Simulation summary

* PCl$_3$ on unpassivated, bare Co(0001), coverage 1.19 per nm², intact: vdW-DF2 (remark: at best metastable, as a reacted form is lower in r2SCAN+rVV10) shortest bond from adsorbate P to surface Co 2.15 Å
* PF3 adsorbed on Si-terminated CoSi2(111): rev-vdW-DF2 shortest bond from adsorbate P to surface Co 2.08 Å, F-P bond length within the adsorbate 1.58 Å